crystal & symmetry & system & theory & result \\
\hline
wurtzite aluminum nitride & P6₃mc, No. 186 & Sc_{Al}–Si_{Al} pair, defect charge +1, C1 point symmetry & HSE06 at r2SCAN's lattice & mean distance from Si to 4 N neighbours (for the defect's Si) 1.770 Å \\
wurtzite gallium nitride & - & Si_{Ga}–Zn_{Ga} pair, defect charge 0, C1 point symmetry & r²SCAN & mean distance from Si to 4 N neighbours (for the defect's Si) 1.777 Å; net spin moment 0 μB \\